DFT results

## Ba$_{4}$AsPBr$_{2}$ (P2/m)
r2SCAN+rVV10 results
electric field gradient (EFG) V$_{zz}$ at arsenic nuclei: 3.24 ×10²¹ V/m²
EFG asymmetry parameter η at the As site: 0.10
unsigned quadrupole coupling constant (QCC) of As: 24.4 MHz
highest pure quadrupole resonance frequency of arsenic: 12.2 MHz
electric field gradient (EFG) V$_{zz}$ at phosphorus nuclei: 1.30 ×10²¹ V/m²
EFG asymmetry parameter η at the P site: 0.11

## Zr3Ru3Ge2B (P-62m)
r2SCAN results
electric field gradient (EFG) V$_{zz}$ at zirconium nuclei: 1.88 ×10²¹ V/m²
EFG asymmetry parameter η at the Zr site: 0.35
unsigned quadrupole coupling constant (QCC) of Zr: 7.99 MHz
highest pure quadrupole resonance frequency of zirconium: 2.34 MHz
electric field gradient (EFG) V$_{zz}$ at ruthenium nuclei: 5.24 ×10²¹ V/m²
EFG asymmetry parameter η at the Ru site: 0.67